Computed values

We ran DFT-PBEsol on Hf2SnGeO8 [Immm, orthorhombic] (+1.2% uniaxial strain parallel to [100]) (remark: without LO-TO splitting) and found that its highest phonon wavenumber at q = 0 (without LO–TO splitting) is 781 cm⁻¹.

We ran HSE06@PBE on cubic SrF2 [Fm-3m, cubic] (biaxial ε_∥ = +2%, (110) plane) and found that its calculated direct gap E_g,dir is 9.001 eV.